Task: estimate the r2SCAN result for Al6NiRu5 (P4/mmm, tetragonal).
Answer: formation energy per atom -0.72 eV/atom

Q: What does LDA give for Ru2Ni3Ag (P4/mmm)?
A: The formation energy per atom is 0.17 eV/atom.

Q: What does PBEsol give for SnNiCu (P4_2/mmc, tetragonal)?
A: The formation energy per atom is -0.10 eV/atom.

Task: estimate the r2SCAN+D3(BJ) result for ordered CdSe0.5Te0.5 (P3m1, trigonal).
Answer: formation energy per atom -0.60 eV/atom

Q: What does r2SCAN give for Au3C (R-3m, rhombohedral)?
A: The formation energy per atom is 0.84 eV/atom.

Q: What does HSE06 give for AgZn5Au2La4 (Fmm2, orthorhombic)?
A: The formation energy per atom is -0.52 eV/atom.

Q: What does SevenNet-l3i5 (machine-learned potential) give for AlIn4N4As (Imm2, orthorhombic)?
A: The formation energy per atom is -0.06 eV/atom.

Q: What does r2SCAN give for In4NP2As (P3m1, trigonal)?
A: The formation energy per atom is -0.15 eV/atom.